Simulation summary

an isolated Pt atom on a single MoSe2 layer was studied in r2SCAN+rVV10, where its distance to the nearest Se atom (at its lowest site) equals 2.39 Å, its height above the clean surface's outermost atom (at its lowest site) equals 1.22 Å, its Bader charge (at its lowest site) equals -0.13 e and its magnitude of its Hirshfeld spin moment (at its lowest site) equals 0.00 μB. An O atom (bonded to 1 Ga and 3 Zn; 3.61 Å from the defect) at interstitial H (charge +1; as a hydroxyl; nearest metals Zn at 2.4 Å, Zn at 2.5 Å, Zn at 2.6 Å, Zn at 2.8 Å and Zn at 2.8 Å) in amorphous Ga-Zn oxide (Ga:Zn = 1:5) was studied in LAK on r2SCAN geometries (remark: such values missed their lab check; a learned potential made the glass), where its quadrupole coupling C_Q of ¹⁷O equals -1.85 MHz. Within B3LYP-D4/C-PCM, Si–N bond cleavage in SiF3-NHBH2 (a cluster model of SiBN) by HF2⁻ in aqueous solution (3 additional explicit H₂O, etchant at 1 mol L⁻¹, associative reaction path) (remark: this method missed its lab check; ωB97M-V's Si-N barriers are far below those from measured etch rates) is found to have a Gibbs energy rise at 25 °C (between the two points that set ωB97M-V's barrier) of 57.4 kJ/mol. AlCl2I(ads) → AlCl2(ads) + I(ads) on Al-terminated NiAl(100) was studied in harmonic transition-state theory on r2SCAN+rVV10//rev-vdW-DF2 (remark: the same calculation in rev-vdW-DF2 missed its lab check on barriers), where its log10 of the forward rate constant in s⁻¹ (200 °C) equals 10.5, its log10 of the forward rate constant in s⁻¹ (300 °C) equals 10.9, its log10 of the forward rate constant in s⁻¹ (400 °C) equals 11.2, its log10 of the backward rate constant in s⁻¹ (300 °C, per site at unit coverages) equals 9.3 and its log10 of the reaction probability per collision from the gas (300 °C) equals 0.0. Within r2SCAN, GaAlAs2 (space group P-4m2) in which C replaces 1.56% of the As atoms (3.4×10²⁰ cm⁻³) (long-range-ordered alloy, regularly spaced neutral dopants, constrained to the pristine r2SCAN cell, no SO coupling) (remark: not checked against measurements) is found to have a shift on doping of the lowest level into which the conduction band edge splits of -0.065 eV, a spectral weight of the lowest level into which the conduction band edge splits of 33 %, a shift on doping of the second-lowest level into which the conduction band edge splits of 0.024 eV, a spectral weight of the second-lowest level into which the conduction band edge splits of 50 %, a shift on doping of the third-lowest level into which the conduction band edge splits of 0.075 eV and a spectral weight of the third-lowest level into which the conduction band edge splits of 16 %. A Zn atom (bonded to 3 O; to 4 O without the defect; 2.61 Å from the defect) at an O vacancy with one H 2.6 Å away (charge +1; as H on metal; the missing O was bonded to 1 In and 3 Zn; the metals nearest to the vacant site are Zn at 2.4 Å, Zn at 2.6 Å, Zn at 2.7 Å, In at 2.9 Å and Zn at 3.1 Å) in amorphous indium-zinc oxide (1:5 In:Zn) was studied in HSE06 on r2SCAN geometries (remark: such values missed their lab check; a learned potential made the glass; includes a lasting rearrangement of the glass), where its quadrupole coupling C_Q of ⁶⁷Zn equals 56.6 MHz. As on the Ga site paired with a substitutional Be impurity at the Ga site in GaAs (gallium arsenide) (charge 0, spin 1/2, about Cs symmetry, nucleus: Ga with 4 As at 2.45 to 2.46 Å, 10.14 Å from the atom with the most spin) was studied in HSE06 (remark: the isotropic part lacks core polarization), where its isotropic ⁶⁹Ga hyperfine coupling a equals 60.8 MHz and its axial ⁶⁹Ga hyperfine coupling b (A∥ = a + 2b) equals 1.94 MHz. Within PBE0-D3(BJ)//ωB97X-D3(BJ), the reactant complex of the gas-phase protolysis Pt(MeCp)(CH3)2Cl + HCl → Pt(MeCp)(CH3)Cl2 + CH4 (in the singlet electronic state) (remark: not checked against measurements) is found to have an enthalpy at 298 K relative to the separated reactants of -37.2 kJ/mol.